Calculated properties

Task: estimate the DFT-r2SCAN result for a neutral K monovacancy (site 1 of 2) in K₃Ta₂PbO₉ (space group No. 164) (30-atom cell).
Answer: density of states within about 0.4 eV of the Fermi level 0.548 states/eV per atom

Q: What does HSEsol+SOC give for a (100)-oriented Ir₂Pt surface (space group No. 139) (8.2 Å film)?
A: The work function is 5.3 eV.